First-principles data

formula & space group & case & functional & remark & result & experimental value \\
\hline
CaMnS$_{2}$O$_{8}$ & C2/m, #12 & - & LAK & - & largest single-site spin moment (m$_{max}$) 4.600 Bohr magnetons & - \\
TaAu intermetallic & P4/mmm, #123 & 3/3 superlattice & MACE-MPA-0 (machine-learned potential) & - & cell volume per atom 18.0 Å³/atom & - \\
hcp cadmium & P6$_{3}$/mmc, #194 & -0.75% [11-20] uniaxial strain & MACE-MPA-0 (machine-learned potential) & - & strain energy per atom 0.175 meV/atom; axial stress under uniaxial loading (tensile positive) -0.344 GPa & - \\
lanthanum aluminum silicide La$_{2}$AlSi$_{2}$ & Immm, #71 & - & DFT-LDA & - & cell volume per atom 22.5 Å³/atom & - \\
cinnabar-type cadmium telluride & P3$_{1}$21, #152 & under uniaxial strain of +1% in the [1-100] direction, other dimensions fixed & GGA-PBEsol & doubtful: the gap is so narrow that the bands may be crossed or inverted & calculated smallest direct gap 0.093 eV & unstrained CdTe (cubic, F-43m): band gap 1.45 eV \\
barium calcium magnesium antimonide Ba$_{2}$CaMg$_{6}$Sb$_{6}$ & P-31m, #162 & - & MS0 & - & harmonic mean of the directional hole effective masses 0.259 mₑ & - \\
Ca$_{3}$MgPBiI$_{2}$ & Pm, #6 & - & optB86b-vdW & - & cell volume per atom 31.3 Å³/atom & - \\
HfTiNbSn intermetallic & P4mm, #99 & - & HSE06 hybrid DFT & - & mean density of states in a window of roughly ±0.2 eV centred on E$_{F}$ 0.460 states/eV per atom; ⟨v$_{F}$⟩ 5.104 10⁵ m/s & - \\